Simulation summary

## zincblende aluminium arsenide, P at the Al position, charge +2, no free-carrier scattering
PBEsol (partly with r²SCAN force constants) + T-matrix and Boltzmann transport results
remark: the same calculation in r2SCAN missed its lab check on dopants that give free carriers; the defect's scattering is probably a little low
defect concentration at which κ_latt(300 K) is 10% below its defect-free value: 1.6e+19 cm^-3
defect concentration at which κ_latt(300 K) is 50% below its defect-free value: 2.5e+20 cm^-3

## rocksalt magnesium monoxide, Se at the O position, neutral
PBEsol (partly with r²SCAN force constants) + T-matrix and Boltzmann transport results
remark: the same calculation in r2SCAN missed its lab check
defect concentration at which κ_latt(300 K) is 10% below its defect-free value: 1.7e+19 cm^-3
defect concentration at which κ_latt(300 K) is 50% below its defect-free value: 2.9e+20 cm^-3